crystal & symmetry & system & functional & remark & surface formation energy [J m⁻²] \\
\hline
AgIn$_3$P$_2$Te$_2$(001) & P$\bar{4}$m2, No. 115 & - & r²SCAN+rVV10 & may be polar & 0.91 \\
Ca2Ga2SeS4 & P-3m1 & (0001) surface & r²SCAN+rVV10 & - & 0.13 \\
CaCuIn$_2$(041) & Cmcm, No. 63 & - & PBEsol & - & 0.85 \\
Th$_2$Cu$_2$Sn(301) & P4/mbm, No. 127 & - & r2SCAN & - & 1.26 \\
TaRu$_2$(103) & Pnma, No. 62 & - & r2SCAN & - & 3.03 \\
AgCuZnGeTe$_4$(112) & I$\bar{4}$, No. 82 & - & r2SCAN & may be polar & 0.40 \\
Ca2Au6Si & Fm-3m & (100) surface & r2SCAN & - & 0.76 \\
RbAg$_2$AsS$_4$(001) & I$\bar{4}$2m, No. 121 & - & r2SCAN & - & 0.22 \\
Co2B & I4/mcm & (332) surface & r2SCAN & - & 2.77 \\
half-Heusler MgCuSn(331) & - & - & r2SCAN & - & 1.03 \\
Bi$_6$TeO$_{12}$(11$\bar{2}$0) & R$\bar{3}$, No. 148 & - & r²SCAN+rVV10 & - & 0.44 \\
zinc(II) sulfide(10$\bar{1}$0) & P6$_2$22, No. 180 & - & r²SCAN+rVV10 & - & 0.65 \\